Simulation summary

Formula; Space group; Case; Method; Softest optical mode frequency at q = 0 (negative if unstable) [cm⁻¹]
SiGe; No. 187; +3.6% shear deformation between [0001] and [11-20]; r²SCAN; 66.72